DFT results

rev-vdW-DF2 gives ordered NiTe₀.₅Se₁.₅ (space group R3̄m, #166) a volume of 20.0 Å³/atom.